Calculated properties

At the TASK on r²SCAN geometries level, InGaZnO4:Sb (R3m, 25% substitution on the Ga site, [Sb] = 3.1×10²¹ cm⁻³) (crystal with Ga and Zn in separate layers, periodic array of neutral dopants, at the undoped r2SCAN lattice, site symmetry m, no spin-orbit coupling) (remark: not checked against measurements) shows a shift of the valence band edge on doping (aligned at the host's cores) of -0.028 eV, a spectral weight kept by the valence band edge of 82 %, a share of the valence band edge on Sb of 1.6 %, a shift of the conduction band edge on doping (aligned at the host's cores) of 0.819 eV, a spectral weight kept by the conduction band edge of 69 % and a share of the conduction band edge on Sb of 7.2 %.

At the optB88-vdW//rev-vdW-DF2 level, Al(N(CH3)2)(Me-amd) adsorbed on Al-terminated Ni2Al3(10-11) (Me-amd: N,N'-dimethylacetamidinate) (remark: the same calculation in rev-vdW-DF2 missed its lab check) shows a formation energy (against Al(s), CH4(g), NH3(g) and H2(g)) of 2.38 eV.

At the rev-vdW-DF2//r²SCAN+rVV10 level, the removal of one surface atom as TiF4(g) on rearranged form of bare C54-TiSi2(001), after adsorbing 11.5 F per nm² (1.57 nm² cell) (remark: not checked against measurements; a rebuilt layer, which a real surface needn't reach; an upper bound) shows a removal energy (at the easiest site found, with any ligands taken from the surface) of 3.09 eV.

According to HISS, B_i point defect near the interface of a-Al2O3 on a-InGaZn4O7 (1.2 Å into the amorphous InGaZn4O7 from interface 1, bonded to 3 O at charge +3, bonded to 3 O at charge +1) (remark: one site in one model; a metastable level in HSE06; includes a wider rearrangement of the stack; not converged with the cell's size; its depth differs with its charge; the same calculation in HSE06 missed its lab check) has a transition level above valence band of amorphous InGaZn4O7 (+2/+1) of 2.25 eV.

According to r2SCAN, an O atom in an interstitial position near the boundary between monoclinic HfO2(001) and amorphous SiO2 (0.3 Å into the monoclinic HfO2 from interface 2, bonded to 2 O at charge +2, bonded to 2 Hf + 1 Si at charge -2) (remark: one site in one model; a metastable level in HSE06; the same calculation in HSE06 missed its lab check) has a transition level above valence band of monoclinic HfO2 (0/-1) of 1.82 eV and a transition level above valence band of monoclinic HfO2 (-1/-2) of 1.55 eV.

At the PBE0-D3(BJ)/SMD//B3LYP-D4 with no outer waters level, the formation of [Rh(C2H3N3)(H2O)5]³⁺ from [Rh(H2O)6]³⁺ and C2H3N3 in water with loss of H2O (ligand, in any protonation state: 1,2,4-triazole) (remark: the same calculation in ωB97M-V/SMD missed its lab check; the method's mean absolute error on like measurements is 10.0 log units) shows a log10 of the binding constant at 25 °C of 11.6.

At the r²SCAN on HSE06 geometries level, a substitutional selenium dopant paired with a substitutional sulfur dopant in diamond cubic elemental silicon (charge +1, spin 1/2, about C3v symmetry, nucleus: Si with 4 Si at 2.35 to 2.36 Å, 3.86 Å from the atom with the most spin, mean of 3 alike) (remark: probably depends on the cell's size; sensitive to the k-mesh; the isotropic part lacks core polarization) shows an isotropic ²⁹Si hyperfine coupling a of -14.2 MHz and an axial ²⁹Si hyperfine coupling b (A∥ = a + 2b) of -0.52 MHz.

At the optB86b-vdW on r²SCAN geometries level, a palladium interstitial defect in titanium monosilicide (TiSi) (Pnma) (remark: not checked against measurements) shows a solution energy (against bulk Pd) of 3.05 eV.

At the RPBE//rev-vdW-DF2 level, the splitting of CH2NH2* into CH2* and NH2* on the (010) face of NiSi terminated by nickel and silicon (b the shortest axis, c the longest) (remark: not checked against measurements) shows a reaction energy (each species adsorbed separately) of -0.45 eV.

According to r²SCAN on r²SCAN+rVV10 geometries, a surface Cu atom (bonded to 9 Cu, and to Mo of the adsorbate; level with the adsorbate-free surface's top heavy atom) beside the adsorbed product of the step MoCl4* → MoCl3* + Cl* (earlier: MoCl5 dissociates at its bond to Cl) on clean Cu(111) surface (coverage 1.14 per nm²) (remark: the product may have lower forms) has a Bader charge of Cu (ground state) of -0.03 e and a Bader charge of Cu (with the core hole, counting its charge) of 0.46 e.

According to rev-vdW-DF2, an individual aluminum adatom on the surface of monolayer 1T-HfS2 (remark: the same calculation in r2SCAN+rVV10 missed its lab check on metal adatoms) has an adsorption energy from the free atom (negative if bound) of -2.537 eV.

At the HSE06 level, Li on Ga's site next to Zr on Ga's site in β-Ga2O3 (C2/m) (charge +1, spin 1, on the Ga site with 4 O at a mean 1.84 Å and the Ga site with 6 O at a mean 2.00 Å, about C1 symmetry) shows a net spin on all the Ga atoms of -0.04 electrons, a net spin on all the Li atoms of 0.00 electrons, a net spin on all the O atoms of 2.04 electrons and a net spin on all the Zr atoms of 0.00 electrons.

According to HSE06, a substitutional palladium dopant in cubic diamond (carbon) (net spin 3 μB at charge -1 and 2 μB at charge -2) (remark: such values missed their lab check) has a relaxation energy (charge -1, from the geometry of charge -2) of 0.20 eV, a Huang Rhys factor (charge -1, from the geometry of charge -2) of 6.2, an effective phonon energy (charge -1, along the -1/-2 configuration coordinate) of 33 meV, a relaxation energy (charge -2, from the geometry of charge -1) of 0.18 eV, a Huang Rhys factor (charge -2, from the geometry of charge -1) of 5.4 and an effective phonon energy (charge -2, along the -1/-2 configuration coordinate) of 32 meV.

According to r²SCAN + one-dimensional multiphonon theory with HSE06 coupling, bismuth on the silicon site in disilicon dinitride oxide (Si2N2O) (Cmc21) (net spin 1 μB at charge 0 and 0 μB at charge -1) (remark: other routes probably dominate; depends on where the coupling is taken; such values missed their lab check badly, and real capture can be far faster) has a direct multiphonon capture cross-section at 300 K (hole capture at charge -1) of 8e-15 cm².

At the DLPNO-CCSD(T)/CBS//B3LYP-D4 plus ωB97M-V/SMD solvation level, SiF3–OSiH3 + H2O (aqueous Si–O cleavage, SiO2 cluster model) (1 further explicit water, in pure water, associative path) (remark: this method missed its lab check; the change with temperature is unreliable) shows a log10 of the Eyring rate per bond in s⁻¹ (80 °C, in pure water) of 1.7 and a log10 of the Eyring rate per bond in s⁻¹ (160 °C, in pure water) of 2.3.

According to ωB97M-V/SMD//B3LYP-D4, the aqueous cleavage of the Si-N bond of the silicon oxynitride cluster model Si(OSiH3)2(NH2)-NHSiH3 by F⁻ with NH4⁺ (3 further explicit waters, etchant at 1 mol/L, its parts already together, associative path) (remark: this method missed its lab check; the change with temperature is unreliable; ωB97M-V's Si-N barriers are far below those from measured etch rates) has a Gibbs energy barrier at 80 °C (largest rise from the reactants or any minimum reached first) of 49.6 kJ/mol and a log10 of the Eyring rate per bond in s⁻¹ (80 °C, 1 mol/L of preassociated etchant) of 5.5.

According to HSE06 ΔSCF on r²SCAN+rVV10 geometries, an N atom (in C4H13N2Si; bonded to 2 C and Si, and to Al of the surface) of the adsorbed product of the step O-H* + SiH(NMe2)3 → O-SiH(NMe2)2* + HNMe2 on chlorine-passivated α-Al2O3(0001), 5.1 terminal Cl + 5.1 bridging OH per nm² (coverage 0.73 per nm²) (remark: not checked against measurements; the product may have lower forms) has a core-level N 1s binding-energy shift (relative to N bonded to 2 C and Si in gaseous SiH(NMe2)3) of 3.02 eV.

According to rev-vdW-DF2, Al(N(CH3)2)2F* on D0₂₃-ZrAl3(110) (Al-terminated) has a zero-point energy change on adsorption of 0.03 eV, a net Bader charge on the adsorbate of -1.27 e, a work function change on adsorption (one adsorbate per 1.47 nm²) of -0.70 eV and a highest harmonic wavenumber of the adsorbate of 3031 cm-1.

According to DD-PBE0 on HSE06 geometries, gallium on the arsenic site paired with arsenic on the gallium site in ZB gallium monoarsenide (charge +1, spin 1/2, about Cs symmetry, nucleus: As with 4 Ga at 2.45 to 2.46 Å, 3.97 Å from the atom with the most spin, mean of 2 alike) (remark: probably depends on the cell's size; sensitive to the k-mesh) has a net spin on the atom (in its Voronoi cell) of 0.021 electrons.

According to LAK with a full core hole on r²SCAN geometries, an O atom (neighbours Zn at 2.03 Å (which has 5 O), In at 2.11 Å (6 O), In at 2.12 Å (5 O), In at 2.34 Å (6 O)) in amorphous oxide with a metal composition of In:Ga:Zn = 2:3:1 (defect-free, quenched sample 7, 1 eV broadening, energy scale calibrated to ZnO's measured peak) (remark: such values missed their lab check; a learned potential made the glass) has an onset of the O K-edge absorption (where the cross-section reaches 0.25 Mb) of 531.57 eV, a centroid of the O K-edge absorption (over 528 to 548 eV) of 538.22 eV, a peak energy of the O K-edge absorption (1st of 3 peaks) of 533.1 eV, a peak energy of the O K-edge absorption (2nd of 3 peaks) of 538.3 eV and a peak energy of the O K-edge absorption (3rd of 3 peaks) of 545.1 eV.

At the ωB97X-D3(BJ) level, the gas-phase protolysis SiHCl2F + HF → SiCl2F2 + H2 shows a Si-H distance (reacting bond in the first reactant) of 1.47 Å, a Si-H Mayer bond order (reacting bond in the first reactant) of 0.95, a Hirshfeld charge on the Si in the first reactant of 0.43 e, a H-F distance (reacting bond in the second reactant) of 0.93 Å and a H-F Mayer bond order (reacting bond in the second reactant) of 0.97.

At the TASK level, a normal C–C bond plus 2 extra H atoms near the interface of SiO2 with the polar faces of 4H-SiC (model 4) (1.1 Å into the 4H-SiC from interface 1, the Si face, (0001), of 4H-SiC against SiO2) (remark: one site in one model; one charge is only metastable; the same calculation in HSE06 missed its lab check) shows a transition level above valence band of 4H-SiC (+1/0) of -0.64 eV, a transition level above valence band of 4H-SiC (0/-1) of 4.10 eV and a transition level above valence band of 4H-SiC (0/-2) of 3.15 eV.

According to HSE06-D3(BJ)//r²SCAN+rVV10, the reaction O-InMe2* + MeNH2 → O-InMe(NHMe)* + CH4 (co-reactant's ligand exchange; following O-H* + InMe3 → O-InMe2* + CH4; the grafted In is bonded to one O and one OH of the surface) on SiO2(101) (α-cristobalite, 4.9 single silanols/nm²) (1.63 nm² cell) (remark: not checked against measurements) has a reaction energy (from the separated reactants to the separated products, at the best site found) of -0.59 eV.

At the r2SCAN level, erbium-doped Hf0.5Zr0.5O2 in the polar Pca2_1 phase, Er on 6.25% of cation sites with compensating V_O on 1.56% of O sites ((111) film at 0% biaxial strain, one quasi-random Hf15Zr15Er2O63 cell, uniform polarization reversal with the polar and spacer layers swapping roles) (remark: not checked against measurements) shows a switching barrier of 47.8 meV per formula unit, an energy of the reversed state relative to the start, with the dopants left in place of 14.9 meV per formula unit and a spontaneous polarization (half the charge switched along c) of 47.0 μC/cm².

According to LAK on r²SCAN geometries, a Ga atom (bonded to 4 O; 1.78 Å from the defect) at an O vacancy with one H 3.4 Å away (charge +1; as H on metal; the missing O was bonded to 1 In and 3 Ga; the metals nearest to the vacant site are Ga at 1.8 Å, Ga at 2.0 Å, Ga at 2.2 Å, In at 2.7 Å and Ga at 3.3 Å) in amorphous oxide of In and Ga in the atomic ratio 1:2 (remark: such values missed their lab check; a learned potential made the glass) has a quadrupole coupling C_Q of ⁷¹Ga of 29.3 MHz.

According to rev-vdW-DF2, Ru(Me-amd)2(CO)2 adsorbed on Ru(10-15) precovered with 10.6 B per nm² (1.69 nm² cell, Me-amd: N,N'-dimethylacetamidinate) (remark: this method missed its lab check on clean surfaces; the surface itself rearranges; a bond is so stretched that an adsorbate may be little more than its pieces; the search may have missed a lower arrangement of the layer) has an adsorption energy (negative if bound) of -3.37 eV.

According to r2SCAN, antipolar o-Hf0.5Zr0.5O2 (Pbca) with 12.5% Ga cation substitution compensated by 3.12% vacancies on the O sublattice (clamped to the polar phase's (111) plane at +2% biaxial strain, in its own lowest orientation, one quasi-random Hf14Zr14Ga4O62 cell) (remark: not checked against measurements) has a shortest edge of the pseudocubic cell of 5.052 Å, a middle edge of the pseudocubic cell of 5.105 Å and a longest edge of the pseudocubic cell of 5.281 Å.

According to LAK on r²SCAN geometries, MgZnO2 (space group 26, Pmc2₁) with an F concentration of 6.6×10²⁰ cm⁻³ on O sites (1.56% of them) (ordered alloy, periodic array of neutral dopants, site beside 2 Mg and 2 Zn, at the undoped r2SCAN lattice, site symmetry m, no spin-orbit coupling) (remark: the same calculation in HSE06 missed its lab check; another form is close in energy, and other methods may prefer it) has an optical effective mass along a (undoped host with as many electrons in rigid bands) of 0.432 m_e, an optical effective mass along b (undoped host with as many electrons in rigid bands) of 0.449 m_e and an optical effective mass along c (undoped host with as many electrons in rigid bands) of 0.442 m_e.

At the rev-vdW-DF2 level, the reaction SiCH3* → CH3* + Si* on Mo/Si-terminated tetragonal MoSi2(110) (remark: not checked against measurements) shows a reaction energy (each species adsorbed separately) of 0.42 eV.

At the level of a mean-field microkinetic model on RPBE//rev-vdW-DF2 (worse than guessing on published processes), thermal ALD of NiAl on Al-terminated NiAl(100) from NiCp(NO), then Al(CH3)2Cl, then H2 (doses: 10 Pa for 2 s then 100 Pa for 10 s then 100 Pa for 10 s, with 5 s purges) (remark: this model missed its lab check; growth from the precursor alone may be false; the precursor already loosens a ligand as it lands; the model has no sink for the precursor's carbon, so any that stays limits growth; saturation is unsure, as dense layers rebuild the surface; no growth of NiAl, with solid AlN favoured; that may be false, as this functional puts deposition too far uphill) shows a net Al growth per cycle (100 °C) of 0.00 atoms/nm² and a net Ni growth per cycle (100 °C) of 0.00 atoms/nm².

At the PBEsol on HSE06 geometries level, chromium on the silicon site in zinc-blende SiGe (an ordered alloy, charge -1, spin 3/2, about C3v symmetry, nucleus: Si with 4 Ge at 2.40 to 2.41 Å, 3.91 Å from the atom with the most spin, mean of 6 alike) (remark: may be spin-contaminated; the isotropic part lacks core polarization) shows an isotropic ²⁹Si hyperfine coupling a of -6.99 MHz and an axial ²⁹Si hyperfine coupling b (A∥ = a + 2b) of 0.16 MHz.

According to r²SCAN + transition-state theory, interstitial H in amorphous Ga-Zn-O with an Ga/Zn atomic ratio of 1/1 (162-atom sample no. 1) (remark: a learned potential made the glass; the activation energy is too high, to judge by measurements) has a log10 of the diffusivity's Arrhenius prefactor in cm²/s (charge +1, 100 to 400 °C) of -1.1.